* zinc blende GaN co-doped with 8.33% Mg and 8.33% Zr on the cation sites, zero stress, one Ga40Mg4Zr4N48 special quasirandom structure (SQS): HSE06 on r2SCAN+rVV10 geometries (remark: this method missed its lab check) calculated VBM–CBM gap (counting any defect levels) 2.93 eV
* the gas-phase dissociative electron attachment e⁻ + CH3F → CH3 + F⁻: r2SCAN-D4//ωB97X-D3(BJ) (remark: not checked against measurements) minimum energy thermochemically required for the reaction at 0 K 1.23 eV